First-principles data

At the PBE0-D3(BJ)//ωB97X-D3(BJ) level, the gas-phase dissociation AsH(iPr) → AsH + iPr (remark: not checked against measurements) shows a ΔE_diss(0 K) of 2.25 eV. At the CCSD(T)//ωB97X-D3(BJ) level, the gas-phase dissociation Et2S → CH3CH2SCH2CH2 + H (parent molecule: diethyl sulfide) (remark: not checked against measurements) shows a ΔE_diss(0 K) of 4.25 eV.